DFT results

At the rev-vdW-DF2 level, MoOCl4 adsorbed on Mo(321) precovered with 7.2 CH3 per nm² (1.11 nm² cell) (remark: the layer rearranges into a higher form than its reference, and a lower one may exist; the search may have missed a lower arrangement of the layer) shows a shortest Mo-Mo bond length at the adsorbate/surface interface of 2.62 angstrom, a d(Cl_ads–Mo_surf), shortest of 2.47 angstrom, a d(O_ads–Mo_surf), shortest of 2.06 angstrom, a maximum Mo-Cl bond length within the adsorbate of 2.47 angstrom and a Mo–O bond distance in the adsorbate of 2.05 angstrom.